Cu4La2AsP3 in Amm2 was studied in MACE-MPA-0 (machine-learned potential), where its volume equals 17 Å³/atom.